Computed values

At the DD-PBE0 level, N occupying the oxygen site in amorphous 1:3:2 In-Ga-Zn oxide (avg. over sites) (remark: a learned potential made the glass; not checked against measurements, and a related check on crystals missed) shows an energy of reaction of ½N2 with the oxygen vacancy of charge 0 to give a filled site of charge -1 (Fermi level at the bottom of the conduction band, negative if energetically favourable) of -0.57 eV and an energy of reaction of ½N2 with the oxygen vacancy of charge +2 to give a filled site of charge -1 (Fermi level at the bottom of the conduction band, negative if energetically favourable) of -2.36 eV. At the DFT-HSE06 level, As on Si's site next to B on Si's site in 4H-SiC [P63mc] (in its lowest form at each charge) (remark: not checked against measurements) shows a change in defect formation energy at -1.5% volumetric strain under hydrostatic deformation, charge state 0 of -104 meV, a change in defect formation energy at +1.5% volumetric strain under hydrostatic deformation, charge state 0 of 100 meV, a ΔE_form (-2% biaxial strain, (001) plane, q = 0) of -271 meV, a ΔE_form (+2% biaxial strain, (001) plane, q = 0) of 232 meV, a strain-induced shift in formation energy for the lowest-energy defect orientation, uniaxial stress along [100], -1% strain, q = 0 of -52 meV and a strain-induced shift in formation energy for the lowest-energy defect orientation, uniaxial stress along [100], +1% strain, q = 0 of 48 meV. At the B2GP-PLYP-D3(BJ)//ωB97X-D3(BJ) level, the gas-phase dissociation TaEt → Ta + C2H5 (remark: not checked against measurements; an atom's spin-orbit lowering may be too small) shows a bond dissociation energy at 0 K of 2.32 eV. At the B3LYP-D4/C-PCM level, the second transition state in the aqueous oxidation of the Si-Si bond of Si(SiH3)2(OH)-SiH3 (a cluster model of silicon) by H2O2 with F⁻ (3 further explicit waters, etchant at 1 mol/L, its parts already together, multistep oxidation; at this point: Si-O forms, Si-Si breaks, O-O breaks and H transfer) shows a distance between the central Si and the leaving Si of 2.412 Å, an imaginary-mode frequency ν_i (magnitude) of 367 1/cm, a silicon–oxygen separation along the forming bond of 2.592 Å and an angle θ between the incipient bond and the bond to the leaving group (LG) of 42 deg. According to ωB97M-V//ωB97X-D3(BJ), cleavage of the PHF–H bond in gas-phase PH2F (remark: not checked against measurements) has a bond dissociation energy at 0 K of 3.32 eV. According to DFT-HSE06, the oxygen–vacancy complex (ON–VN) in beta-Si3N4 [P63/m, No. 176] (charge +1, spin 1/2, on the N site with 3 Si at a mean 1.73 Å and the N site with 3 Si at a mean 1.74 Å, about Cs symmetry, nucleus: O with 2 Si at 1.68 Å, part of the defect, 2.38 Å from the atom with the most spin) (remark: this charge is never the stable one) has a PAW-sphere p spin population of the atom of 0.018 electrons. According to r²SCAN+rVV10, the reaction O-H* + SiMe3Cl → O-SiMe3* + HCl (SiMe3Cl = chlorotrimethylsilane) on amorphous Al2O3 with 7.2 OH per nm² (1.11 nm² cell) (remark: not checked against measurements; one patch of a glass that a learned potential made; other bonds change too; the slab has a lower form) has an energy of the adsorbed products relative to the separated reactants of -0.73 eV, a ΔE_rxn (separated reactants → separated products) of -0.39 eV and a byproduct desorption energy, E_des of 0.35 eV. According to TASK on r²SCAN geometries, hexagonal GaN (P63mc) with Si substituting for 2.78% of the N atoms (1.2×10²¹ cm⁻³) (periodic neutral impurities, r2SCAN lattice of the undoped host, spin-orbit coupling neglected) (remark: not checked against measurements; one dopant per cell can't show mixed charge states) has a free-carrier-to-dopant ratio n_free/N_dop (carriers in host bands) of 0.00. According to r²SCAN+rVV10, the reaction P=O + H2O → P(OH)-OH of one molecule with one P=O bond in BPSG dielectric containing three boron and two phosphorus atoms per 14 silicon atoms (represented by Si28B6P4O75) (at one 1.45 Å bond picked as typical, with the attacked P bonded to O at 1.45, O at 1.57, O at 1.57 and O at 1.58 Å, and the double bond's O to P at 1.45 Å, the 2nd of 2 such) (remark: the glass is a bond-switching model) has a calculated zone-center band gap of the bare supercell before adding the molecule of 5.77 eV, a calculated zone-center band gap of the supercell with the intact molecule next to the reaction site of 5.78 eV, a calculated zone-center band gap of the transition-state supercell of 5.15 eV and a calculated Γ-point band gap of the product supercell of 5.72 eV. At the DFT (LDA) level, tetragonal (P42/nmc) Hf0.5Zr0.5O2 with Ge on 3.12% of the cation sites and uncompensated vacancies on 1.56% of the O sites (stress-free, one quasi-random Zr16Hf15GeO63 cell) (remark: not checked against measurements) shows a pseudocubic short-axis length of 5.017 Å, an intermediate pseudocubic lattice constant of 5.020 Å and a pseudocubic long-axis length of 5.099 Å. According to HSE06 ΔSCF on r²SCAN geometries, a Ga atom (neighbours O at 1.87, 1.91, 1.94, 1.96 and 2.05 Å; nearest metal Ga at 2.93 Å; 2.72 Å from the defect) at interstitial H (charge +1; as a hydroxyl; nearest metals Ga at 2.4 Å, Ga at 2.5 Å, Ga at 2.5 Å, Ga at 2.7 Å and Ga at 2.8 Å) in glassy Ga2O3 (remark: not checked against measurements; a learned potential made the glass; without the cell's charged background, about 0.2 eV higher per unit of positive charge) has a gallium 2p core-level binding energy minus its mean value in the film without defects of 0.53 eV. According to RPBE, hcp ruthenium(0001) / CsCl-structured NiAl(110) (ordered bottom → top, 11:6 lateral supercell, strained ≤1.7%, close-packed directions in parallel) (remark: the same calculation in r2SCAN missed its lab check; an idealized interface) has a work of adhesion between the lower Ru and the upper NiAl of 3.41 J m⁻². According to rev-vdW-DF2, pseudomorphic Ag on bare TaC(100) (remark: the same calculation in r2SCAN+rVV10 missed its lab check on wetting) has an energy cost per film atom of growing monolayer 1 from strain-free bulk metal (negative when wetting is favoured) of 0.39 eV, a film growth energy per atom for monolayer 2, referenced to the relaxed bulk metal of -0.09 eV, a film growth energy per atom for monolayer 3, referenced to the relaxed bulk metal of -0.04 eV, a Δγ = (E_ML/sub − E_sub − N E_bulk)/A of 0.62 J m⁻² and an E_b per atom at 1 ML vs. free atoms (positive = bound) of 2.38 eV. According to ωB97X-D3(BJ), the reaction of Al(CH3)2Cl with CH3OH to form Al(CH3O)(CH3)2 and HCl in the gas phase has an Al–Cl bond distance (reacting bond, first reactant) of 2.11 Å, a Mayer bond order (MBO) of the reactive Al–Cl bond in the first reactant of 1.14, an atomic charge of Al in the first reactant from Hirshfeld population analysis of 0.58 e, a H–O interatomic distance for the bond undergoing reaction in the second reactant of 0.96 Å and a H-O Mayer BO (reacting bond, reactant 2) of 0.98. According to r²SCAN-D4//ωB97X-D3(BJ), the dissociative attachment process e + AlBrI2 → I⁻ + AlBrI in the gas phase (remark: not checked against measurements) has a thermodynamic threshold energy at 0 K of 0.27 eV. At the rev-vdW-DF2 level, solid Zn(tmeda)(C3F5O2)(Et) (C3F5O2 has SMILES O=C([O-])C(F)(F)C(F)(F)F) (molecular solid, P21/c, 4 f.u. per primitive cell) shows a shortest non-bonded Zn...C distance between molecules of 4.16 Å. According to ωB97M-V//ωB97X-D3(BJ), the dissociation of gaseous WOF2⁺ into WF2 and O⁺ (remark: not checked against measurements; a ground state's spin is unsure) has a 0 K dissociation energy of 11.69 eV. At the PBEsol ΔSCF on r²SCAN+rVV10 geometries level, a surface Hf atom (bonded to 6 O, and to N of the adsorbate; 1.1 Å below the adsorbate-free surface's top heavy atom) beside intact adsorbed NH3 on bare (-111) surface of monoclinic HfO2 (adsorbed at an areal density of 0.76/nm²) (remark: its lab check passed, but had no case like this; its calibration, in a metal, may not carry over; less sure for a transition metal in a compound) shows a Hf 4f7/2 binding energy (referenced to the vacuum level of the adsorbate-free surface, calibrated to one measured line) of 21.47 eV. At the optB88-vdW//rev-vdW-DF2 level, the bond scission of adsorbed CHCHCHCHC that gives CCHCHCHC* and H* on rhodium (111) (remark: the same calculation in rev-vdW-DF2 missed its lab check) shows an E_TS − E_IS, with the adsorbed reactant as initial state of 0.42 eV. At the PBEsol ΔSCF on r²SCAN+rVV10 geometries level, a Cl atom (in Cl3OW; bonded to W) of reacted WOCl4 (split into Cl3OW (on Ru) and Cl (on Ru)) on adsorbate-free Ru(0001) (adsorbed at an areal density of 0.99/nm²) (remark: not checked against measurements; other products may be lower) shows a Cl 2p3/2 CLS vs. W-bonded Cl in gas-phase WOCl4 (WF of the adsorbate-free surface added) of -2.34 eV. At the RPBE on r²SCAN geometries level, vacancy-mediated migration of cobalt in TaN [P-6m2, No. 187] (substituting for Ta, as a complex with a vacant Ta site) (remark: not checked against measurements) shows a solute–vacancy binding enthalpy at 0 K (positive when the pair is bound) of 0.49 eV. According to r²SCAN+rVV10, an isolated Mo adatom on Co(0001) whose top layer contains Cr at a fraction of 1/4 (remark: not checked against measurements; the added element's arrangement is assumed) has a hopping diffusion barrier E_hop along the lowest-barrier direction of 0.460 eV. At the B3LYP-D4/C-PCM level, the second intermediate in the aqueous cleavage of the Si-Si bond of SiH(SiH3)2-SiH3 (a cluster model of silicon) by OH⁻ (3 further explicit waters, etchant at 1 mol/L, associative path; at this point: with the bond broken and a new group on the center) shows a distance between the central Si and the leaving Si of 4.039 Å, an internuclear separation R(Si–O) of the new bond of 1.672 Å and an entering group–reaction centre–leaving group bond angle of 48 deg. At the DFT-HSE06 level, manganese at the silicon position (MnSi) in sinoite (Si2N2O) (lowest-energy configuration for each charge state) (remark: the supercell may bias an open shell's anisotropy; not checked against measurements) shows a change in defect formation energy at -1.5% volumetric strain under hydrostatic deformation, charge state 0 of 49 meV, a change in defect formation energy at +1.5% volumetric strain under hydrostatic deformation, charge state 0 of -58 meV, a ΔE_form (-2% biaxial strain, (001) plane, q = 0) of 94 meV, a ΔE_form (+2% biaxial strain, (001) plane, q = 0) of -270 meV, a formation energy change ΔE_form of the defect in charge state 0 (uniaxial stress ∥ [100], -1% strain) of 49 meV and a formation energy change ΔE_form of the defect in charge state 0 (uniaxial stress ∥ [100], +1% strain) of -66 meV.